First-principles data

At the r²SCAN+rVV10 level, a R3m MoS2(0001)/6H SiC(0001)B junction shows a work of separation of 0.71 J/m^2, a d_min (film–substrate) of 2.27 Å and a dipole potential step across the interface of -0.10 eV. At the r²SCAN+rVV10 level, a P63/mmc MoSe2(0001)/P42/mnm SnO2(101) junction shows a work of separation of 0.48 J/m^2, a d_min (film–substrate) of 2.96 Å and a dipole potential step across the interface of -0.68 eV. According to r²SCAN+rVV10, P42/mnm SnO2(110) on P63mc CdSe(10-10) has a work of separation of 1.10 J/m^2, a d_min (film–substrate) of 2.18 Å and a dipole potential step across the interface of 0.78 eV. At the r²SCAN+rVV10 level, a Fm-3m InTe(100)/I4/mmm TaNi2(001) junction shows a work of separation of 2.38 J/m^2, a d_min (film–substrate) of 2.59 Å and a junction contact potential of -0.66 eV. At the r²SCAN+rVV10 level, Pa-3 PtP2(100) on P4/nmm LaSF(001) shows a work of separation of 1.46 J/m^2, a d_min (film–substrate) of 2.60 Å and a dipole potential step across the interface of 1.00 eV. At the r²SCAN+rVV10 level, an Im-3m Ta(110)/P-43m Cu3NbSe4(110) junction (remark: this method failed a lab check: work of separation) shows a work of separation of 2.57 J/m^2. At the r²SCAN+rVV10 level, an I4/mmm La2BiO2(103)/Fm-3m HfN(100) junction shows a work of separation of 1.63 J/m^2, a d_min (film–substrate) of 2.01 Å and a junction contact potential of 1.30 eV. At the r²SCAN+rVV10 level, a P-62m Pd2Si(11-21)/Fddd TiSi2(010) junction shows a work of separation of 2.86 J/m^2, a d_min (film–substrate) of 2.32 Å and a junction contact potential of 0.74 eV.